Simulation summary

## Cd₄AsSe₂I (space group I-42m, tetragonal), (100)-oriented surface, 12.4 Å thick
DFT-PBEsol results
computed smallest direct gap: 1.011 eV

## BaCrO₄ (space group I4₁/amd, tetragonal), (110)-oriented surface, 5.6 Å thick
AM05 results
computed smallest direct gap: 2.935 eV
expt.: bulk BaCrO4 (Pnma): band gap = 2.63 eV

## Hg2Zn3Te5 (space group Cm), (010) surface, 6.6 Å film
hybrid DFT (HSE06) results
computed smallest direct gap: 2.013 eV

## KIrS₂, (11-20) film, around 11 Å in thickness, indices relative to the ordered structure's axes, outermost K exchanged for Rb
optPBE-vdW results
computed smallest direct gap: 0.455 eV

## SrHN (space group Cmcm), (010) surface, 12.6 Å film
HISS results
computed smallest direct gap: 2.152 eV

## RbO₄I (space group I4₁/a, tetragonal), (001)-oriented surface, 12.9 Å thick
DFT-PBEsol results
remark: doubtful: two programs disagree under PBEsol
computed smallest direct gap: 2.408 eV

## BaSrAgBi (space group F-43m), (110) surface, 8.6 Å film
hybrid DFT (HSE06) results
remark: doubtful
computed smallest direct gap: 0.425 eV

## GaAl₂B₂N₅ (space group Imm2, orthorhombic), (010)-oriented surface, 21.4 Å thick
sX-LDA results
computed smallest direct gap: 2.822 eV